First-principles data

When the (001) surface plane of Sc4In2O (space group No. 139) is calculated with r2SCAN, the surface energy σ is 0.77 J m-2.
When In2MoO6 (space group P42/mnm) is calculated with r²SCANh, the ε_inf is 5.30, the min ω_opt(Γ) is 60 1/cm and the wavenumber of the highest vibrational mode at the Brillouin zone center with TO–LO splitting is 833 1/cm.
When MgHfN2 (space group No. 141) is calculated with HSE06, the calculated Eg^dir is 1.77 eV.
We ran at 0 K, r²SCAN on Cd2ZnSe3 (space group No. 36) and found that its largest clamped electro-optic coefficient is 3.70 pm/V, its maximum clamped electro-optic figure of merit n³r/ε (ε along the field) is 5.95 pm/V and its maximum clamped electro-optic figure of merit n³r is 60.4 pm/V.
When MgSnP2 (space group I-42d) (temperature: 300) is calculated with Boltzmann equation in PBEsol, the mean κL at room temperature (BTE, PBEsol) is 14.60 W m⁻¹ K⁻¹, the lattice thermal conductivity along the least conductive direction at room temperature (BTE, PBEsol) is 14.05 W m⁻¹ K⁻¹, the ratio of highest to lowest directional lattice thermal conductivity at room temperature from the Boltzmann transport equation with PBEsol is 1.12, the average phonon linewidth-to-frequency ratio at room temperature from the Boltzmann transport equation with PBEsol is 0.93 % and the coherence fraction κC/κL at room temperature (PBEsol, BTE) is 0.91 %.
When CuAlTeSe (space group Cc) (temperature: 300) is calculated with Boltzmann equation in PBEsol, the mean κL at room temperature (BTE, PBEsol) is 7.38 W m⁻¹ K⁻¹, the lattice thermal conductivity along the least conductive direction at room temperature (BTE, PBEsol) is 6.95 W m⁻¹ K⁻¹, the ratio of highest to lowest directional lattice thermal conductivity at room temperature from the Boltzmann transport equation with PBEsol is 1.13, the average phonon linewidth-to-frequency ratio at room temperature from the Boltzmann transport equation with PBEsol is 1.41 % and the coherence fraction κC/κL at room temperature (PBEsol, BTE) is 1.21 %.
We ran r2SCAN on TiMo7 (space group No. 123) and found that its λep⟨(ħω)²⟩ with the r²SCAN functional is 182 meV² and its ω_log (r2SCAN) is 23.7 meV.
When La4Bi2Te (space group No. 122) is calculated with r²SCAN+rVV10, the bulk modulus K is 57 GPa.
We ran r2SCAN on the (310) surface plane of Ti5N4 (space group No. 87) and found that its surface energy σ is 1.74 J m-2.
When Th2Ru2Pb (space group No. 65) is calculated with r2SCAN, the ratio of the second-largest to the largest principal plasma energy is 0.93, the fraction of incident solar radiation absorbed by a flat surface is 42 %, the light transmittance τv of a layer of thickness 10 nm under daylight illumination is 19 %, the −Re(ε)/Im(ε) at a wavelength of 633 nm is 0.00, the power reflection coefficient at 633 nm is 58 % and the absolute reflectance anisotropy between polarizations at 633 nm is 13 points.
We ran r2SCAN on Li2Ni2Si (space group No. 166) and found that its imaginary part of the interband dielectric function averaged over 800–2500 nm is 23.9, its average 700–1350 nm optical absorption per particle volume for a small spherical nanoparticle in water is 6.4 μm² per μm³ and its average 400–700 nm optical absorption per particle volume for a small spherical nanoparticle in water is 24.6 μm² per μm³.
We ran r2SCAN on Fe3InSi2 (space group No. 191) and found that its largest site-resolved magnetic moment is 2.09 μ_B, its magnetisation μ0M is 0.00 T, its abs(P(EF)) is 0.00 % and its energy of the lowest non-ferromagnetic order relative to the ferromagnetic state is -62 meV per magnetic atom.